Calculated properties

polar orthorhombic (Pca21) ZrO2 with Mg on 6.25% of the cation sites and Nb on 12.5% of the cation sites (stress-free, one quasi-random Zr26Nb4Mg2O64 cell, uniform polarization reversal through the tetragonal structure) was studied in LDA (remark: the same calculation in r2SCAN+rVV10 missed its lab check; real films switch at far lower fields), where its intrinsic coercive field from max. dE/dP along the path, forward switching equals 7.7 MV/cm and its intrinsic coercive field from the maximum slope of the switching path, backward equals 10.6 MV/cm. Cd on Hf's site in monoclinic HfO2 [P21/c] (charge -1, spin 1/2, about C1 symmetry, nucleus: Cd with 7 O at 2.15 to 2.46 Å, part of the defect, 2.46 Å from the atom with the most spin) was studied in PBEsol on HSE06 geometries (remark: this charge is never the stable one; the isotropic part lacks core polarization), where its isotropic part of the hyperfine interaction with cadmium-111 equals 98.5 MHz and its ¹¹¹Cd dipolar hyperfine constant A_dip (A∥ = A_iso + 2A_dip) equals -15.1 MHz.